DFT results

Within r²SCAN, a Zn atom (bonded to 5 O; to 4 O without the defect; 3.83 Å from the defect) at an O vacancy with one H 2.2 Å away (charge -1; as H on metal; the missing O was bonded to 2 In and 1 Zn; the metals nearest to the vacant site are Zn at 1.7 Å, In at 1.7 Å, In at 1.9 Å, Zn at 3.1 Å and Zn at 3.5 Å) in amorphous indium-zinc oxide (1:1 In:Zn) (remark: not checked against measurements; a learned potential made the glass; it may ionize in a larger cell; metals trap two of the electrons, and in HSE06 such forms are almost never as stable as charge +1; without the cell's charged background, about 0.2 eV higher per unit of positive charge; with the core hole its sign may differ) is found to have an initial-state Zn 1s binding energy relative to the average for zinc in the defect-free film of 0.03 eV and a Zn 1s binding energy shift in the initial-state approximation, relative to the same atom without the defect of -0.15 eV.
A Zn atom (bonded to 4 O; to 5 O without the defect; 2.45 Å from the defect) at an O vacancy with one H 4.2 Å away (charge -1; as H on metal; the missing O was bonded to 1 In and 3 Zn; the metals nearest to the vacant site are Ga at 1.5 Å, In at 1.8 Å, Zn at 2.5 Å, Zn at 2.6 Å and Zn at 3.3 Å) in amorphous mixed oxide of indium, gallium and zinc in the atomic proportions 1:1:4 was studied in r²SCAN (remark: not checked against measurements; a learned potential made the glass; metals trap two of the electrons, and in HSE06 such forms are almost never as stable as charge +1; without the cell's charged background, about 0.2 eV higher per unit of positive charge; with the core hole its sign may differ), where its initial-state Zn 1s binding energy relative to the average for zinc in the defect-free film equals 0.07 eV and its Zn 1s binding energy shift in the initial-state approximation, relative to the same atom without the defect equals 0.36 eV.
Within r²SCAN, a Zn atom (bonded to 4 O; 3.89 Å from the defect) at an O vacancy holding one H (charge +1; as H on metal; the missing O was bonded to 1 In and 3 Zn; nearest metals Zn at 1.8 Å, In at 2.1 Å, Zn at 2.5 Å, Zn at 2.6 Å and Zn at 2.9 Å) in amorphous indium-zinc oxide (1:3 In:Zn) (remark: not checked against measurements; a learned potential made the glass; without the cell's charged background, about 0.2 eV higher per unit of positive charge; with the core hole its sign may differ) is found to have an initial-state Zn 1s binding energy relative to the average for zinc in the defect-free film of -0.01 eV and a Zn 1s binding energy shift in the initial-state approximation, relative to the same atom without the defect of 0.01 eV.
A Zn atom (bonded to 4 O; 3.53 Å from the defect) at interstitial H (charge -1; as a hydroxyl; nearest metals Zn at 2.3 Å, Zn at 2.3 Å, Zn at 2.5 Å, Zn at 2.5 Å and In at 2.6 Å) in amorphous indium-zinc oxide (1:5 In:Zn) was studied in r²SCAN (remark: not checked against measurements; a learned potential made the glass; it may ionize in a larger cell; metals trap two of the electrons, and in HSE06 such forms are almost never as stable as charge +1; without the cell's charged background, about 0.2 eV higher per unit of positive charge; with the core hole its sign may differ), where its initial-state Zn 1s binding energy relative to the average for zinc in the defect-free film equals -0.06 eV and its Zn 1s binding energy shift in the initial-state approximation, relative to the same atom without the defect equals 0.11 eV.
A Zn atom (with a share of the trapped electrons; neighbours O at 1.95, 2.01 and 2.09 Å; nearest metal Ga at 2.54 Å; 1.67 Å from the defect) at an O vacancy with one H 2.1 Å away (charge -1; as H on metal; the missing O was bonded to 1 Ga and 2 Zn; the metals nearest to the vacant site are Ga at 1.4 Å, Zn at 1.7 Å, Zn at 1.7 Å, Zn at 2.9 Å and Ga at 3.2 Å) in amorphous gallium-zinc oxide (1:5 Ga:Zn) was studied in r²SCAN (remark: not checked against measurements; a learned potential made the glass; metals trap two of the electrons, and in HSE06 such forms are almost never as stable as charge +1; without the cell's charged background, about 0.2 eV higher per unit of positive charge; with the core hole its sign may differ), where its initial-state Zn 1s binding energy relative to the average for zinc in the defect-free film equals 0.52 eV and its Zn 1s binding energy shift in the initial-state approximation, relative to the same atom without the defect equals 0.84 eV.
A Zn atom (bonded to 4 O; to 3 O without the defect; 3.34 Å from the defect) at an O vacancy (charge +2; the missing O was bonded to 4 Zn; nearest metals Zn at 2.3 Å, Zn at 2.4 Å, Zn at 2.4 Å, Zn at 3.3 Å and Zn at 3.4 Å) in amorphous InGaZnO$_{4}$ was studied in r²SCAN (remark: not checked against measurements; a learned potential made the glass; without the cell's charged background, about 0.2 eV higher per unit of positive charge; with the core hole its sign may differ), where its initial-state Zn 1s binding energy relative to the average for zinc in the defect-free film equals 0.98 eV and its Zn 1s binding energy shift in the initial-state approximation, relative to the same atom without the defect equals 0.17 eV.
A Zn atom (bonded to 4 O; 2.74 Å from the defect) at an O vacancy holding one H (charge -1; as H on metal; the missing O was bonded to 2 In and 2 Zn; nearest metals Zn at 1.9 Å, In at 2.1 Å, In at 2.3 Å, Zn at 2.7 Å and Zn at 3.2 Å) in amorphous indium-zinc oxide (1:2 In:Zn) was studied in r²SCAN (remark: not checked against measurements; a learned potential made the glass; it may ionize in a larger cell; metals trap two of the electrons, and in HSE06 such forms are almost never as stable as charge +1; without the cell's charged background, about 0.2 eV higher per unit of positive charge; with the core hole its sign may differ), where its initial-state Zn 1s binding energy relative to the average for zinc in the defect-free film equals 0.09 eV and its Zn 1s binding energy shift in the initial-state approximation, relative to the same atom without the defect equals 0.08 eV.
A Zn atom (neighbours O at 2.00, 2.01, 2.05, 2.16 and 2.17 Å; nearest metal Zn at 2.85 Å) in amorphous In-Ga-Zn oxide (In:Ga:Zn = 5:1:6) (defect-free, quenched sample 5) was studied in r²SCAN (remark: not checked against measurements; a learned potential made the glass), where its initial-state Zn 1s binding energy relative to the average for zinc in the defect-free film equals -0.27 eV.
A Zn atom (bonded to 4 O; 3.19 Å from the defect) at an O vacancy with one H 2.3 Å away (charge -1; as H on metal; the missing O was bonded to 1 In and 2 Ga; the metals nearest to the vacant site are Ga at 1.7 Å, In at 1.7 Å, Ga at 2.2 Å, Zn at 3.2 Å and In at 3.2 Å) in amorphous mixed oxide of indium, gallium and zinc in the atomic proportions 2:1:1 was studied in r²SCAN (remark: not checked against measurements; a learned potential made the glass; it may ionize in a larger cell; metals trap two of the electrons, and in HSE06 such forms are almost never as stable as charge +1; without the cell's charged background, about 0.2 eV higher per unit of positive charge; with the core hole its sign may differ), where its initial-state Zn 1s binding energy relative to the average for zinc in the defect-free film equals 0.37 eV and its Zn 1s binding energy shift in the initial-state approximation, relative to the same atom without the defect equals 0.18 eV.
A Zn atom (bonded to 4 O; 3.79 Å from the defect) at an O vacancy (charge 0; the missing O was bonded to 2 Ga and 1 Zn; nearest metals Ga at 1.7 Å, Ga at 1.7 Å, Zn at 2.8 Å, Ga at 3.2 Å and Ga at 3.3 Å) in amorphous mixed oxide of indium, gallium and zinc in the atomic proportions 1:3:2 was studied in r²SCAN (remark: not checked against measurements; a learned potential made the glass; with the core hole its sign may differ), where its initial-state Zn 1s binding energy relative to the average for zinc in the defect-free film equals 0.64 eV and its Zn 1s binding energy shift in the initial-state approximation, relative to the same atom without the defect equals 0.29 eV.
A Zn atom (bonded to 4 O; 2.49 Å from the defect) at an O vacancy (charge +2; the missing O was bonded to 1 Ga and 3 Zn; nearest metals Zn at 2.1 Å, Ga at 2.3 Å, Zn at 2.5 Å, Zn at 2.7 Å and Zn at 2.9 Å) in amorphous gallium-zinc oxide (1:2 Ga:Zn) was studied in r²SCAN (remark: not checked against measurements; a learned potential made the glass; includes a lasting rearrangement of the glass; without the cell's charged background, about 0.2 eV higher per unit of positive charge; with the core hole its sign may differ), where its initial-state Zn 1s binding energy relative to the average for zinc in the defect-free film equals 0.25 eV and its Zn 1s binding energy shift in the initial-state approximation, relative to the same atom without the defect equals 0.18 eV.
A Zn atom (bonded to 4 O; 3.77 Å from the defect) at interstitial H (charge +1; as a hydroxyl; nearest metals Zn at 2.3 Å, Ga at 2.5 Å, Ga at 2.6 Å, In at 2.6 Å and In at 2.9 Å) in amorphous mixed oxide of indium, gallium and zinc in the atomic proportions 2:1:3 was studied in r²SCAN (remark: not checked against measurements; a learned potential made the glass; without the cell's charged background, about 0.2 eV higher per unit of positive charge; with the core hole its sign may differ), where its initial-state Zn 1s binding energy relative to the average for zinc in the defect-free film equals 0.13 eV and its Zn 1s binding energy shift in the initial-state approximation, relative to the same atom without the defect equals 0.02 eV.
A Zn atom (bonded to 4 O; 3.47 Å from the defect) at interstitial H (charge +1; as a hydroxyl; nearest metals Ga at 2.4 Å, Ga at 2.5 Å, Zn at 2.5 Å, Ga at 2.6 Å and Ga at 3.4 Å) in amorphous gallium-zinc oxide (2:1 Ga:Zn) was studied in r²SCAN (remark: not checked against measurements; a learned potential made the glass; includes a lasting rearrangement of the glass; without the cell's charged background, about 0.2 eV higher per unit of positive charge; with the core hole its sign may differ), where its initial-state Zn 1s binding energy relative to the average for zinc in the defect-free film equals 0.33 eV and its Zn 1s binding energy shift in the initial-state approximation, relative to the same atom without the defect equals 0.07 eV.
A Zn atom (bonded to 4 O; 2.82 Å from the defect) at an O vacancy holding two H (charge 0; as two H on metals; the missing O was bonded to 1 In, 2 Ga and 1 Zn; nearest metals Ga at 2.0 Å, Ga at 2.2 Å, In at 2.3 Å, Zn at 2.8 Å and Ga at 3.4 Å) in amorphous In-Ga-Zn oxide (In:Ga:Zn = 2:3:1) was studied in r²SCAN (remark: not checked against measurements; a learned potential made the glass; with the core hole its sign may differ), where its initial-state Zn 1s binding energy relative to the average for zinc in the defect-free film equals 0.24 eV and its Zn 1s binding energy shift in the initial-state approximation, relative to the same atom without the defect equals 0.22 eV.
A Zn atom (bonded to 4 O; to 5 O without the defect; 2.83 Å from the defect) at interstitial H (charge +1; as a hydroxyl; nearest metals Ga at 2.4 Å, Zn at 2.4 Å, Zn at 2.6 Å, In at 2.6 Å and In at 2.7 Å) in amorphous mixed oxide of indium, gallium and zinc in the atomic proportions 3:2:1 was studied in r²SCAN (remark: not checked against measurements; a learned potential made the glass; without the cell's charged background, about 0.2 eV higher per unit of positive charge; with the core hole its sign may differ), where its initial-state Zn 1s binding energy relative to the average for zinc in the defect-free film equals 0.16 eV and its Zn 1s binding energy shift in the initial-state approximation, relative to the same atom without the defect equals 0.21 eV.
Within r²SCAN, a Zn atom (bonded to 4 O; 3.58 Å from the defect) at an O vacancy holding one H (charge +1; as H on metal; the missing O was bonded to 2 In, 1 Ga and 1 Zn; nearest metals Ga at 1.6 Å, Zn at 2.1 Å, In at 2.4 Å, In at 2.5 Å and Ga at 3.2 Å) in amorphous mixed oxide of indium, gallium and zinc in the atomic proportions 4:1:1 (remark: not checked against measurements; a learned potential made the glass; without the cell's charged background, about 0.2 eV higher per unit of positive charge; with the core hole its sign may differ) is found to have an initial-state Zn 1s binding energy relative to the average for zinc in the defect-free film of -0.19 eV and a Zn 1s binding energy shift in the initial-state approximation, relative to the same atom without the defect of 0.12 eV.